[DFT-r2SCAN] LaNi2Si2 (space group I4/mmm, No. 139): C11 = 233 GPa, C12 = 69.9 GPa, C13 = 90.1 GPa, C33 = 161 GPa, C44 = 75.9 GPa, C66 = 52.7 GPa
[DFT-r2SCAN] Zn2GaSiAs4 (space group I-42m, No. 121): bulk modulus B_0 = 72 GPa
[r2SCAN+SOC] BiTiBO5 (space group C2/c, No. 15): VB spin splitting = 0.00 meV, VB spin-splitting coefficient α = 0.00 eV Å, CB spin splitting = 0.00 meV, CB spin-splitting coefficient α = 0.00 eV Å
[DFT-r2SCAN] Pd3PtAl4 (space group R3, No. 146): CIE L* = 74, a* coordinate in CIELAB color space = 10, CIELAB yellow-blue coordinate b* = 0.00, chroma C* = 10
[DFT-HSE06] C11H13N2O5PZn (space group P21, No. 4): computed energy band gap = 4.24 eV
[r2SCAN+rVV10] Ag3TeS3I (space group R3m): DOS effective mass m_d* of the conduction band = 0.28 m_e, conduction band effective density of states N_c at 300 K = 3.7e+18 cm⁻³, energy offset of the second conduction band from the first = 0.46 eV, effective hole mass = 4.6 m_e, DOS effective mass m*_DOS (holes) = 11 m_e, effective DOS N_v (T = 300 K) = 8.6e+20 cm⁻³
[DFT-r2SCAN] Ba3Pb2(BO3)3Cl (space group C2221): B–O nearest-neighbor distance = 1.38 angstrom, Pb–O nearest-neighbor distance = 2.30 angstrom, Ba–O nearest-neighbor distance = 2.68 angstrom, Pb–Cl nearest-neighbor distance = 3.16 angstrom
[DFT-r2SCAN] Eu2Sc2Ge2O (space group I4/mmm, No. 139): magnitude of C_Q(Sc) = 12.2 MHz, highest pure quadrupole resonance frequency of scandium = 2.61 MHz, electric field gradient V_zz at Ge = -0.89 ×10²¹ V/m², EFG asymmetry parameter η at the Ge site = 0.00, magnitude of C_Q(Ge) = 4.20 MHz, highest pure quadrupole resonance frequency of germanium = 0.699 MHz
[DFT-r2SCAN] BaAgInSn2 (space group I4mm, No. 107): computed band gap in the presence of spin-orbit coupling = 0.00 eV
[r2SCAN shifted to the HSE06 gap] Sm3MnGaS7 (space group P63, No. 173): index of refraction at 589 nm for light polarized perpendicular to the c-axis = 2.64, refractive index along the c axis at 589 nm = 2.70
[DFT-r2SCAN] Np2AsN2 (space group P-3m1, No. 164), Mössbauer hyperfine parameters of 237Np: δ(Np) relative to NpAl2 = -13 mm/s
[DFT-r2SCAN] Sc7Sn (space group Fm-3m, No. 225): electric field gradient V_zz at Sn = 0.49 ×10²¹ V/m², EFG asymmetry parameter η at the Sn site = 0.00
[r2SCAN+rVV10] CsK2MoS4 (space group Fmm2, No. 42): effective hole mass parallel to b = 4.5 m_e, hole eff. mass (a direction) = 5.7 m_e
[DFT-r2SCAN] Sc6CoTe2 (space group P-62m, No. 189): N(E_F) with SOC = 0.69 per eV per atom
[DFT-r2SCAN] Pt2SnBi (space group Pmmn, No. 59): width of the hyperbolic region = 0.00 eV, average interband ε₂ between 800 and 2500 nm = 50
[r2SCAN+U] Ba2LaFe3O9 (space group P-3m1, No. 164): DOS effective mass m_d* of the conduction band = 1.1 m_e, conduction band effective density of states N_c at 300 K = 2.9e+19 cm⁻³, energy distance to the next-lowest conduction band with the same spin orientation = 1.15 eV, effective hole mass = 2.5 m_e, DOS effective mass m*_DOS (holes) = 6.5 m_e, effective DOS N_v (T = 300 K) = 4.2e+20 cm⁻³